Calculated properties

compound  space group  method  result
Zr3Co8Al  #160  r2SCAN meta-GGA  Zr-4d N(EF) per eV per Zr atom 0.54; Co-3d N(EF) per eV per Co atom 1.00; Al-3p N(EF) per eV per Al atom 0.37
AgGeBO4  #82  r2SCAN meta-GGA  bulk modulus B0 126 GPa
Ba4YCu3O9  Pm-3n  r2SCAN meta-GGA  elastic tensor component C11 219 GPa; elastic tensor component C12 66.3 GPa; elastic tensor component C44 47.1 GPa
Cr3Si-type Mo3Sn  -  r2SCAN meta-GGA  Mo-4d N(EF) per eV per Mo atom 0.68; Sn-5s N(EF) per eV per Sn atom 0.007; Sn-5p N(EF) per eV per Sn atom 0.094
CaAgZnCl5  C2/c  HSE06 hybrid DFT  calculated energy gap 4.83 eV
Lu7YO12  #24  r2SCAN shifted to the HSE06 gap  threshold energy for direct absorption of 1 per micrometer 5.41 eV; calculated absorption edge offset above Eg 0.04 eV; threshold energy for direct absorption of 10 per micrometer 6.55 eV; direct absorption coefficient at 589 nm 0.00 per μm; ideal solar conversion efficiency of a 0.5 micron thick PV cell without phonon-assisted absorption 0.0 %
Sc5RuAu4  #123  r2SCAN meta-GGA  D(EF) 0.59 per eV per atom
AgNiF5  #15  r2SCAN+U  average Bader volume of Ag 14.7 Å^3; average Bader volume of Ni 8.3 Å^3; average Bader volume of F 13.8 Å^3